Simulation summary

We ran hybrid DFT (HSE06) on the N_i–B_Al pair in AlN (charge +1, spin 1, about Cs symmetry, nucleus: Al with 4 N at 1.87 to 1.90 Å, 4.2 Å from the atom with the most spin, mean of 2 alike) (remark: the ground state is unsure; the isotropic part lacks core polarization) and found that its a_iso(²⁷Al) is 6.79 MHz and its ²⁷Al anisotropic hyperfine constant b (A∥ = a + 2b) is 0.87 MHz.